DFT results

At the PET-OMAD-S (machine-learned potential) level, CdInPS in R3m, No. 160 (+1.2% uniaxial deformation along [0001]) shows an atomic volume of 25.3 Å3/atom.
According to HSE06 hybrid DFT, Ba2RuAgC in P4/mmm, No. 123 has a calculated energy band gap of 0.00 eV.
At the DFT (PBEsol) level, BiTaO4 in C2/c, No. 15 shows an average ε∞ of 6.372 and an isotropically averaged refractive index n(λ → ∞) of 2.524.
At the BEEF-vdW level, Ta3Sb in Pm-3m, No. 221 (remark: doubtful) shows an electronic density of states near the Fermi level (within about 0.2 eV) of 0.292 states/eV per atom and a mean Fermi speed of 3.397 10⁵ m/s.
According to DFT (PBEsol), YTiAl in P4/nmm, No. 129 (using the YHfAl cell parameters) has a c-axis resistivity scaling figure of merit (ρ0λ) of 19.03 10⁻¹⁶ Ω m².
At the vdW-DF3-opt1 level, Sc3NbN4 in Cmmm shows a formation energy per atom of -2.06 eV/atom.
According to r2SCAN meta-GGA, PbAl4Sb4S in R3m, No. 160 (remark: without LO-TO splitting) has an ω_max(Γ) of 426 1/cm.
According to r²SCAN+SOC, ZrCu2In in Pmmm (remark: doubtful: it includes the strain energy of another functional's geometry) has a formation energy per atom of -0.09 eV/atom.
At the r2SCAN meta-GGA level, Al2Rh in C2/m shows a mass density of 6.043 g/cc, an average nearest-neighbor distance ⟨dNN⟩ of 2.579 Å, a length of lattice vector a of 8.769 Å, a unit-cell parameter b of 2.877 Å, a unit-cell parameter c of 7.348 Å and a lattice parameter β (conventional cell) of 111.6 °.
Measurements on unstrained SiC (6H, P63mc) find a thermal conductivity of 490 W/(m K) (single crystal, in the basal plane, 300 K, high purity) and a thermal conductivity of 273 W/(m K) (single crystal, along c, 300 K, semi-insulating). Measurements on unstrained SiC (phase not stated) find a thermal conductivity of 490 W/(m K) (substrate). At the PET-OMat-S (machine-learned potential) level, 2H-SiC in P63mc (+0.8% uniaxial strain along [1-100]) shows an average lattice thermal conductivity at 300 K of 398.5 W/(m·K), a 300 K lattice thermal conductivity (LTC) transverse to the c axis of 428.7 W/(m·K), a c-axis lattice thermal conductivity at 300 K of 338.2 W/(m·K) and a direction-averaged lattice contribution to the thermal conductivity at 300 K with every element isotopically pure of 443.6 W/(m·K).
According to AM05, V2Co3 in I4/mmm (at 8 GPa) has a magnetization M of 0.35 μ_B/atom.
According to HSE06 hybrid DFT, Ba2Ag2SeTeH2 in P4mm, No. 99 has an atomic volume of 23.6 Å3/atom.
According to DFT (PBEsol), Mg2PbSnSe4 in Pmm2 has a bulk elastic modulus of 58 GPa.
According to r²SCAN+D3(BJ), vacancy-ordered double perovskite Cs2HfBr6 in Fm-3m (started as I4/m) has an atomic volume of 35.2 Å3/atom.
According to r2SCAN meta-GGA, PtRuNi2Si2 in P4mm, No. 99 has a mass density of 10.56 g/cc, an average nearest-neighbor distance ⟨dNN⟩ of 2.324 Å, a length of lattice vector a of 3.502 Å, a unit-cell parameter c of 6.026 Å and a mean bond length between the Ru site and its 13 nearest neighbours of 2.750 Å.
According to rev-vdW-DF2, Pb3Bi2Se6 in R-3m, No. 166 has a lowest ω_opt(Γ) (< 0 if imaginary) of 23.17 1/cm.
According to vdW-DF-C09, NaBaAs in F-43m, No. 216 (using the NaBaSb cell parameters) has a calculated energy band gap of 0.69 eV.
According to r2SCAN meta-GGA, Cs5ClI4 in Immm, No. 71 (using the Rb5ClI4 cell parameters) (remark: without LO-TO splitting) has an ω_max(Γ) of 146 1/cm.
At the DFT (PBEsol) level, ZrPtGe in F-43m, No. 216 ((001) biaxial strain, ε = -4.5%) shows a strain energy per atom of 53.57 meV/atom and a ⟨σ∥⟩ (tension positive) of -9.886 GPa.
At the PET-OMAD-S (machine-learned potential) level, ScAl5N6 in P31m shows an elastic stiffness constant C44 of 97.56 GPa, a Poisson's ratio (Voigt–Reuss–Hill average) of 0.278, a polycrystalline P-wave velocity of 9.750 km/s, a polycrystalline transverse sound velocity of 5.405 km/s and a Debye temperature ΘD from the average sound velocity of 806.1 K.
At the HSE06 hybrid DFT level, CdCuOS in P4/nmm, No. 129 ((100) biaxial strain, ε = +1.5%) shows a lowest ω_opt(Γ) (< 0 if imaginary) of -134.2 1/cm.
As measured, unstrained MgTiO3 (R-3) has a static permittivity of 16 (ceramic, at 1 MHz). At the DFT (PBEsol) level, geikielite (MgTiO3) in R-3, No. 148 (-3.6% [1-100] uniaxial strain, lateral dimensions fixed) shows a static dielectric constant κ of 17.5.
According to r²SCAN+SOC, In2Al2N3As in Pm, No. 6 has an atomic volume of 15.3 Å3/atom.
According to DFT (PBEsol), InZnGaAl2 in I4mm has a c-axis resistivity scaling figure of merit (ρ0λ) of 13.34 10⁻¹⁶ Ω m².